Simulation summary

Within GGA-PBEsol, CoPd2Pt2 (1 1 0) [I4/mmm] (7.6 Å film) is found to have a work function of 5.30 eV. GdNbO4 (0 0 1) [P2/c] (10.6 Å film) was studied in HSE03 (remark: doubtful: it includes the strain energy of another functional's geometry), where its surface energy per unit area equals 0.87 J m⁻². A Se-on-S substitution (Se_{S}) (site 2 of 5) in Hf2S5TaTe [P1] (1 in 20) was studied in r2SCAN+D3(BJ), where its mean dopant–neighbour distance over the 3 closest atoms equals 2.656 Å. A neutral Zn-on-Zr antisite (8-fold site) in Zr5ZnSb3 [P63/mcm] (36-atom cell) was studied in rMS-RPBEl, where its DOS near E_F (about ±0.4 eV) equals 0.518 states/eV per atom. The neutral In vacancy (V_{In}) (site 2 of 2) in As2GaIn [R3] (32-atom cell) was studied in GGA-PBEsol, where its calculated HOMO-LUMO energy gap ΔE_HL equals 0.000 eV. A neutral As-on-Ga antisite (site 3 of 7) in Ga7AlAs8 [Cm] (48-atom cell) was studied in WC, where its total spin moment m_s of the cell equals 0.094 Bohr magnetons and its maximum local spin moment equals 0.009 Bohr magnetons. Within AM05, CaI6KSb (11-20) [P312] (15.7 Å film) is found to have an EA of 3.89 eV. The (100) surface of CaFeCoC2 [I-4m2] (6.8 Å film) was studied in r2SCAN+rVV10 (remark: doubtful: the gap is so narrow that the bands may be crossed or inverted), where its calculated band gap equals 0.11 eV. Neutral interstitial H (H_{i}) in Ag3O4P [R3c] (32-atom cell, from the pure elements) was studied in HSE (remark: doubtful: it includes the strain energy of another functional's geometry), where its formation energy equals 1.07 eV. Within MACE-MPA-0 (machine-learned potential), GaO3Ti [R3c] is found to have a ΔH_f of -2.42 eV atom⁻¹. Within GGA-PBEsol, AlMoV4 [P4/mmm] is found to have a DOS near E_F (about ±0.4 eV) of 0.973 states/eV per atom. A Br-on-O substitution (Br_{O}) in α-AgGaO2 (1 in 14) was studied in PBEsol+D3(BJ) (remark: doubtful: it includes the strain energy of another functional's geometry), where its substitution energy equals 3.79 eV. Within GGA-PBEsol, RuFeIr4 [Pmmm] is found to have a lowest ω_opt(Γ) (< 0 if imaginary) of 89.08 cm⁻¹. Within GGA-PBEsol, Co2GaZn2 (1 0 0) [P4/mbm] (8.8 Å film) is found to have a calculated band gap of 0.00 eV. A neutral Ge vacancy (site 2 of 2) in PdCo7Si2Ge2 [Pm] (24-atom cell, from the pure elements) was studied in GGA-PBEsol, where its formation energy equals 2.79 eV. CoFePd2 [I4/mmm] was studied in EAM (force field), where its bulk modulus K equals 186 GPa. Within PBEsol+D3(BJ), the neutral Al vacancy (V_{Al}) (next to 2 As and 2 Sb) in Al3As2In3Sb4 [Cm] (36-atom cell, from the pure elements) (remark: doubtful: it includes the strain energy of another functional's geometry) is found to have a formation energy of 2.12 eV. Ag3Au2Pd2 [C2/m] was studied in PET-OMAD-S (machine-learned potential), where its lowest ω_opt(Γ) (< 0 if imaginary) equals 78.76 cm⁻¹. CoNiPtSi3 [R3m] was studied in r²SCAN, where its DOS near E_F (about ±0.2 eV) equals 0.480 states/eV per atom. A Br-on-S substitution (Br_{S}) (site 8 of 10) in Hf2S10Ti2Zr [P3m1] (1 in 30) was studied in DFT-LDA (remark: doubtful), where its total spin moment m_s of the cell equals 0.307 Bohr magnetons and its maximum local spin moment equals 0.052 Bohr magnetons. A neutral Si antisite on the Cu site (Si_{Cu}) (next to 8 Cu and 2 Si) in CaCu11Si [P-1] (26-atom cell, from the pure elements) was studied in PET-OMat-S (machine-learned potential), where its formation energy equals 0.13 eV. A Pb-on-Si substitution (Pb_{Si}) in PdRuSi2Y [I-4m2] (1 in 10) was studied in HSE, where its substitution energy equals 2.58 eV. A Pb-on-Sn substitution (Pb_{Sn}) in AuPd2SbSn [P3m1] (1 in 6) was studied in r2SCAN+rVV10+SOC, where its DOS near E_F (about ±0.4 eV) equals 0.378 states/eV per atom. Within GGA-PBEsol, CaCu2La2O6 [I4/mmm] is found to have a lowest ω_opt(Γ) (< 0 if imaginary) of 53.80 cm⁻¹.